Simulation summary

Cu2As2O7 (C2/m) by r²SCAN+U → distance to the convex hull 15 meV per atom, crystal density 4.79 g/cm^3 [observed: Cu2As2O7 (monoclinic): density 4.67 g/cm³]
cubic GeS (Fm3̄m) by r2SCAN → percentage of solar radiation absorbed by an opaque slab 40 %, daylight transmittance of a 10 nm film 9 %, mean interband ε″ (800–2500 nm) 20